DFT results

KPrTe4 in P4/nbm was studied in DFT-PBEsol, where its net moment equals 0.34 μB/atom. ZrMnCu4 in F-43m was studied in DFT-HSE06, where its net moment equals 0.68 μB/atom. Within DFT-r2SCAN, IrNi6Ag in Fmmm is found to have a net moment of 0.65 μB/atom. Within HISS, the (110) Cs2Ni3S4 surface in Fmmm (5.0 Å thick layer) is found to have a net moment of 0.22 μB/atom. Within HISS, the (100) trirutile-type nickel(II) antimonate surface (4.7 Å thick layer) is found to have a net moment of 0.22 μB/atom. the (100) FeNi5Ga2 surface in I4/mmm (5.5 Å thick layer) was studied in DFT-r2SCAN, where its net moment equals 0.65 μB/atom. Within HSE12, a thin film exposing the (100) face of Rb2NaMnF6 (thickness ~12 Å, H replacing the outermost F atoms) is found to have a net moment of 0.40 μB/atom. the (110) Fe5GaAl4 surface in P4/mmm (8.1 Å thick layer) was studied in DFT-PBEsol, where its net moment equals 0.68 μB/atom. The (100) surface of U2Pt2In in P42/mnm (14.8 Å film) was studied in DFT (LDA), where its net moment equals 0.47 μB/atom. Within DFT (LDA), the (001) MnCoPt2Ni2 surface in P2/m (12.7 Å thick layer) is found to have a net moment of 1.16 μB/atom. Cr3Fe2Ir4 in Immm was studied in DFT (LDA) (remark: not the ground state; doubtful), where its net moment equals 0.51 μB/atom. Within DFT-r2SCAN, Co10Ni5Pt in Immm is found to have a net moment of 1.40 μB/atom. the (0001) CoCu6 surface in R-3m (14.4 Å thick layer) was studied in DFT-r2SCAN, where its net moment equals 0.25 μB/atom. the (110) Mn2IrSi surface in F-43m (6.1 Å thick layer) was studied in HISS, where its net moment equals 2.08 μB/atom. the (100) Sc2MnRh3 surface in Cmmm (4.4 Å thick layer) was studied in HSEsol, where its net moment equals 0.81 μB/atom. Within r²SCAN+rVV10, Fe4Rh5Zn in P4/mmm is found to have a net moment of 1.81 μB/atom.